{"formula": "Pd5 Rh3", "sg": "I4̄m2, tetragonal", "xc": "PET-OMAD-S (machine-learned potential)", "VRH shear modulus G [GPa]": 82.53, "modulus of elasticity (Hill average) [GPa]": 220.6, "elastic stiffness c11 [GPa]": 298.6, "elastic stiffness c12 [GPa]": 189.1, "elastic stiffness c13 [GPa]": 187.5, "elastic stiffness c33 [GPa]": 299.8}